Formula; Symmetry; Theory; Remark; ΔE_f [eV atom⁻¹]
CdMg₅O₆; C2/m, no. 12; GGA-PBE; -; -2.4
ordered Zr₀.₂₅Hf₀.₇₅Si; Pm, no. 6; DFT-LDA; doubtful: it includes the strain energy of another functional's geometry; -0.9